[rev-vdW-DF2] the reaction TaF5* → TaF4* + F* on Al-terminated Al3Ta(110) precovered with 5.0 C2H5 per nm², 1.4 nm² cell (remark: the layer rearranges into a higher form than its reference, and a lower one may exist): Ta-F distance in the transition state (breaking bond) = 2.59 Å, magnitude of the transition state's imaginary frequency (rigid slab) = 65 cm-1, net Bader charge on the adsorbate in the transition state = -2.22 e, zero-point correction to the forward barrier = -0.01 eV